Computed values

We ran HISS on the Co_Si defect in sinoite (disilicon dinitride oxide) (net spin 5 μB at charge 0 and 4 μB at charge -1) and found that its generalized coordinate change ΔQ, charge states 0/-1 is 1.28 amu^½ Å and its maximum ionic displacement between the 0 and -1 charge states is 0.12 Å.
When a Ga atom (neighbours O at 1.80, 1.81 and 1.86 Å; H at 1.61 Å; nearest metal Ga at 3.04 Å; 1.61 Å from the defect) at an O vacancy holding one H (charge +1; as H on metal; the missing O was bonded to 3 Ga; nearest metals Ga at 1.7 Å, Ga at 2.1 Å, Ga at 3.0 Å, Ga at 3.0 Å and Zn at 3.1 Å) in Ga-Zn-O in the amorphous phase (Ga:Zn at. ratio 2:1) is calculated with HSE06 on r2SCAN geometries (remark: such values missed their lab check; a learned potential made the glass; the sign means little, as η is near 1), the ⁷¹Ga QCC (C_Q) is 12.4 MHz and the quadrupolar asymmetry parameter η_Q is 0.95.
We ran rev-vdW-DF2 on the reaction TiCl4* + SiCl3* → TiCl3* + SiCl4* on Si/Ti-terminated C54-TiSi2(131) (axes a < b < c) (remark: this method puts whole depositions too far uphill) and found that its energy of reaction with all species adsorbed separately is 1.53 eV.
When the gas-phase protolysis SiH(N(CH3)2)(NH2)2 + NH3 → Si(N(CH3)2)(NH2)3 + H2 is calculated with ωB97M-V//ωB97X-D3(BJ), the enthalpy of reaction at 298 K is -60.0 kJ mol⁻¹, the Gibbs free energy of reaction at 100 °C and 1 bar is -44.0 kJ mol⁻¹, the Gibbs free energy of reaction at 200 °C and 1 bar is -40.3 kJ mol⁻¹, the Gibbs free energy of reaction at 300 °C and 1 bar is -37.1 kJ mol⁻¹ and the Gibbs free energy of reaction at 400 °C and 1 bar is -34.2 kJ mol⁻¹.
We ran r2SCAN+rVV10 on initially pristine α-MoO₃(010) with HCl adsorbed at 1.5 nm⁻² (1.29 nm² cell) (remark: from a provisional projection; the slab may be too thin) and found that its bond-averaged Cl-H ICOHP for added Cl atoms with H coordination number 1 is -7.81 eV and its avg. Cl-H bond order from ICOBI, added Cl on 1 H is 0.89.
When the reaction CF* → C* + F* on Ru(0001) precovered with 5.9 N per nm² (1.02 nm² cell) is calculated with optB88-vdW//rev-vdW-DF2 (remark: the same calculation in rev-vdW-DF2 missed its lab check on clean surfaces' barriers), the transition-state energy relative to the adsorbed reactant is 1.51 eV, the activation energy of the reverse reaction from the separately adsorbed products is 1.10 eV and the change in transition-state energy from the clean surface, with both energies relative to the gas is 1.11 eV.
When an O atom (bonded to 1 Ga and 2 Zn; 3.63 Å from the defect) at interstitial H (charge -1; as a hydroxyl; nearest metals Zn at 2.3 Å, Zn at 2.3 Å, Ga at 2.4 Å, Zn at 2.4 Å and Zn at 2.6 Å) in amorphous Ga-Zn oxide (Ga:Zn = 1:5) is calculated with r²SCAN (remark: such values missed their lab check; a learned potential made the glass; it may ionize in a larger cell; metals trap two of the electrons, and in HSE06 such forms are almost never as stable as charge +1), the ¹⁷O QCC (C_Q) is 4.25 MHz and the quadrupolar asymmetry parameter η_Q is 0.79.
When a Ga atom (bonded to 4 O at 1.82 to 1.88 Å) in Ga-Zn-O in the amorphous phase (Ga:Zn at. ratio 1:2) (defect-free, quenched sample 3) is calculated with r2SCAN with semicore states (remark: such values missed their lab check; a learned potential made the glass; the sign means little, as η is near 1), the ⁷¹Ga QCC (C_Q) is -17.5 MHz.
We ran r²SCAN on an O vacancy near the interface of amorphous HfO2 on amorphous SiO2 (1.5 Å into the amorphous SiO2 from interface 1) (remark: one site in one model; one charge is only metastable; the carrier is trapped on other atoms nearby; the same calculation in HSE06 missed its lab check) and found that its (-1/-2) charge transition level above the a-HfO₂ VBM is 4.57 eV.
When an O atom (bonded to 2 In and 2 Ga; 2.49 Å from the defect) at an O vacancy holding one H (charge +1; as H on metal; the missing O was bonded to 1 In, 1 Ga and 1 Zn; nearest metals Ga at 1.8 Å, In at 2.1 Å, Zn at 2.3 Å, Ga at 3.1 Å and In at 3.7 Å) in amorphous 3:2:1 indium-gallium-zinc oxide is calculated with LAK on r2SCAN geometries (remark: such values missed their lab check; a learned potential made the glass; the sign means little, as η is near 1), the ¹⁷O QCC (C_Q) is 2.64 MHz.
We ran r2SCAN+rVV10 on InMe3 adsorbed on Ge(111), with one H on each top Ge atom (coverage 0.80 per nm², intact) (remark: at best metastable, as a reacted form is lower in r2SCAN+rVV10) and found that its shortest In-H bond length between adsorbate and surface is 2.24 Å.
We ran B3LYP-D4/C-PCM on the intermediate in the aqueous oxidation of the Si-C bond of Si(OSiH3)(OH)2-CH3 (a cluster model of a low-k organosilicate) by HO2⁻ (3 further explicit waters, etchant at 1 mol/L, multistep oxidation; at this point: adduct) and found that its Si(central)–C(leaving) bond length is 1.876 Å.
When the (Ge_Si–Nᵢ) defect complex in c-elemental silicon (net spin 0 μB at charge +1 and 1 μB at charge 0) is calculated with DD-r2SCAN, the (+1/0) defect level above the top of the valence band is 0.44 eV and the (+1/0) defect level below the bottom of the conduction band is 0.71 eV.
When N on O's site next to Ta on Hf's site in monoclinic HfO2 (P21/c) (on the O site with 3 Hf neighbours at a mean 2.08 Å, net spin 0 μB at charge +2 and 1 μB at charge +1) is calculated with HISS (remark: one charge is never the lowest (negative U); a lower electronic state was found; the carrier changes its orbital on the way; one vibration describes it poorly; from an extrapolated curve; such barriers missed their lab check, and real ones can be far lower), the classical barrier to electron trapping by the defect in charge state +2, from configuration-coordinate curves is 0.00 eV.
When the Moᵢ defect in wurtzite gallium mononitride (#186) (charge +1, spin 1/2, about C3v symmetry, nucleus: Ga with 4 N at 1.92 to 2.00 Å and 1 Mo at 2.69 Å, 2.69 Å from the atom with the most spin, mean of 3 alike) is calculated with HSE (remark: the isotropic part lacks core polarization), the Fermi contact term for ⁶⁹Ga is -1.23 MHz and the axial hyperfine coupling constant b of ⁶⁹Ga (with A∥ = a + 2b) is -0.69 MHz.
When C on Ga's site with added H near the interface of Al2O3 on GaN(0001) (1.3 Å into the GaN from interface 1, the Ga face, (0001), of GaN against Al2O3) is calculated with HISS (remark: one site in one model; the passivant doesn't stay bonded at the defect; its depth differs with its charge; not checked against measurements), the binding energy relative to an isolated H atom (positive if bound) with the Fermi level at the valence band maximum of GaN is 5.36 eV and the H removal energy referenced to the free atom at E_F = (E_c + E_v)/2 of GaN (positive if bound) is 3.33 eV.
We ran G0W0@ωB97X-D3(BJ)//ωB97X-D3(BJ) on gaseous SbEt3 (name: triethylantimony) (remark: not checked against measurements) and found that its binding energy of occupied level 2 counted down from the HOMO, degenerate levels counted once is 9.8 eV, its binding energy of occupied level 3 counted down from the HOMO, degenerate levels counted once is 12.3 eV, its binding energy of occupied level 4 counted down from the HOMO, degenerate levels counted once is 12.7 eV, its binding energy of occupied level 5 counted down from the HOMO, degenerate levels counted once is 12.9 eV, its binding energy of occupied level 6 counted down from the HOMO, degenerate levels counted once is 13.2 eV and its binding energy of occupied level 7 counted down from the HOMO, degenerate levels counted once is 13.8 eV.
We ran HSE06 (partly with r2SCAN force constants) + T-matrix and Boltzmann transport on the Ca_C defect in diamond (carbon) (charge +2, 2 unpaired electrons, no free-carrier scattering, 1e20 defects/cm³) (remark: the same calculation in r2SCAN missed its lab check on dopants that give free carriers; leaves out scattering by the defect's spin or reorientation; rough, as its spin state depends on the k-points) and found that its average phonon-defect scattering rate at 4 THz due to force-constant changes only is 6.2 ns⁻¹, its average phonon-defect scattering rate at 6 THz due to force-constant changes only is 260 ns⁻¹, its average phonon-defect scattering rate at 8 THz due to force-constant changes only is 470 ns⁻¹, its average phonon-defect scattering rate at 12 THz due to force-constant changes only is 83 ns⁻¹, its average phonon-defect scattering rate at 16 THz due to force-constant changes only is 170 ns⁻¹ and its average phonon-defect scattering rate at 24 THz due to force-constant changes only is 140 ns⁻¹.
We ran LDA on (Al, F) co-substituted perovskite SrZrO₃ (1 Al on Zr sites and 1 F on O sites per 8 formula units) (lowest arrangement found, stress-free, space group P1, pseudocubic axes a ≤ b ≤ c) (remark: not checked against measurements) and found that its lattice parameter along the a axis is 4.017 Å, its cell parameter along the b axis is 4.021 Å, its c lattice parameter is 4.035 Å, its V/f.u. is 65.17 Å3, its avg. ∠M–X–M (X = anion linking MX₆ octahedra) is 156.3 deg and its greatest deviation of any interaxial angle from 90° is 0.2 deg.
We ran RPBE//r2SCAN+rVV10 on the reaction TiCl3* → TiCl2* + Cl* (further dissociation; following TiCl4 → TiCl3* + Cl*; the grafted Ti is bonded to seven Co of the surface) on adsorbate-free Co(0001) (0.84 nm² cell) (remark: not checked against measurements) and found that its energy barrier is 0.54 eV and its activation energy for the back reaction is 0.11 eV.
When an O atom (bonded to 2 In and 1 Ga; 2.75 Å from the defect) at an O vacancy holding one H (charge -1; as H on metal; the missing O was bonded to 1 In and 2 Ga; nearest metals In at 1.7 Å, Ga at 1.9 Å, Ga at 1.9 Å, Ga at 3.2 Å and Ga at 3.6 Å) in amorphous 1:4:1 indium-gallium-zinc oxide is calculated with r²SCAN (remark: such values missed their lab check; a learned potential made the glass; metals trap two of the electrons, and in HSE06 such forms are almost never as stable as charge +1), the ¹⁷O QCC (C_Q) is 6.15 MHz and the quadrupolar asymmetry parameter η_Q is 0.33.
When the [M − Cl]⁻ channel of gas-phase DEA to M = MoCl₅(py), yielding MoCl₄(py)⁻ (py: pyridine) is calculated with PBE0-D3(BJ)//ωB97X-D3(BJ) (remark: not checked against measurements), the thermochemical threshold E_th(0 K) is -0.68 eV.
When the removal of one surface atom as ZrI(g) on initially bare ZrN(100), after adsorbing 7.2 I per nm² (0.84 nm² cell) is calculated with r2SCAN+rVV10 (remark: not checked against measurements; an upper bound), the energy required for removal at the least strongly held site found, any ligands being taken from the surface is 7.47 eV.
When C on O's site next to F on O's site in bixbyite In2O3 (Ia-3) (charge -1, C1 symmetry, local vibrational mode: the 3rd highest of 3, in a phonon gap) is calculated with r²SCAN, the proportion of the vibrational mode's kinetic energy localised on the fluorine of the defect is 0.50, the mode kinetic energy fraction on the larger contributor of 2 nearby O atoms is 0.12, the fractional contribution to the kinetic energy of the mode from one indium atom located 2.20 Å from the defect fluorine is 0.04, the fractional contribution to the kinetic energy of the mode from one oxygen atom located 2.62 Å from the defect fluorine is 0.03, the fractional contribution of a nearby oxygen atom to the kinetic energy of the mode (lesser of 2 such contributions) is 0.03 and the fractional contribution to the kinetic energy of the mode from one indium atom located 2.22 Å from the defect fluorine is 0.02.
We ran HSE on the (B_Al–Nᵢ) defect complex in w-aluminium nitride (charge 0, spin 1/2, about Cs symmetry, nucleus: N with 1 B at 1.64 Å and 3 Al at 1.91 to 1.95 Å, 2.59 Å from the atom with the most spin, mean of 2 alike) and found that its a_iso(¹⁴N) is 6.80 MHz, its ¹⁴N anisotropic hyperfine constant b (A∥ = a + 2b) is 1.40 MHz, its ¹⁴N quadrupole coupling constant e²qQ/h is 1.46 MHz, its electric field gradient asymmetry parameter is 0.06, its Voronoi spin population of the atom is 0.025 electrons and its integrated s spin density inside the atomic PAW sphere is 0.003 electrons.
When H trapped at a vacancy of Nb in niobium diboride (#191) (H next to 1 B) is calculated with r²SCAN (remark: not checked against measurements; the real crystal is probably full of vacancies, unlike this ideal one), the interstitial H–vacancy binding energy without zero-point correction (positive = attractive) is 1.08 eV and the binding energy E_b between the vacancy and the H interstitial (zero-point vibrations included, positive if binding is favourable) is 1.12 eV.
We ran PBEsol ΔSCF on r2SCAN+rVV10 geometries on a C atom (bonded to 3 H and Al, and to Ti of the surface) of intact adsorbed AlMe3 on clean (101) face of TiO₂ in the anatase structure (coverage 0.86 per nm²) (remark: its lab check passed, but had no case like this) and found that its BE(C 1s) relative to E_vac of the surface prior to adsorption (single-line experimental calibration) is 288.68 eV.
When a Pt adatom on Ag(100) is calculated with RPBE (remark: the same calculation in r2SCAN+rVV10 missed its lab check on barriers), the E_a for hopping along the fast-diffusion direction is 0.966 eV and the E_a for exchange with a surface atom is 0.357 eV.
When layered hexagonal (held flat) GaN with Mg on 16.7% of the cation sites and Ti on 16.7% of the cation sites (clamped to the wurtzite phase's (0001) plane at 0% biaxial strain, one quasi-random Ga32Mg8Ti8N48 cell) is calculated with r2SCAN+rVV10, the effective coordination number (ECN) of N is 3.3 and the mean bond length of nitrogen atoms is 1.884 Å.
When a single Pt adatom on a pseudomorphic Ag bilayer on Pt(111) is calculated with transition-state theory on RPBE with PBEsol's prefactor (remark: not checked against measurements; the added element's arrangement is assumed; only a scale, as the barrier is under 3 kT), the Γ_hop per path in the easiest direction at 250 °C is 2e+11 s⁻¹ and the Γ_hop per path in the easiest direction at 400 °C is 3.3e+11 s⁻¹.
When outdiffusion of fluorine at the ZrSi₂(021) surface with Si termination (axes c < a < b, the most weakly bound atom of an adsorbed layer of 9.8 F atoms/nm² (6 per cell), with the others left on the surface, from its most stable site 2.58 to 5.16 Å deep to that up to 2.58 Å deep) is calculated with BEEF-vdW on rescaled rev-vdW-DF2 geometries (remark: not checked against measurements; a lower minimum on the inner side makes the barrier from there higher; the saddle leads to a state with another adatom moved), the ZPE-uncorrected overall barrier is 0.64 eV.
We ran DD-PBE0 on HSE06 geometries on the (C_O–Si_Hf) defect complex in hafnium zirconate (#7) (polar orthorhombic phase, Hf and Zr in alternate (001) planes, charge +1, spin 1/2, on the O site with 2 Hf and 1 Zr at a mean 2.11 Å, about C1 symmetry, nucleus: Si with 3 O at 1.65 to 1.70 Å and 1 C at 1.85 Å, part of the defect, 1.85 Å from the atom with the most spin) and found that its Voronoi spin population of the atom is 0.029 electrons.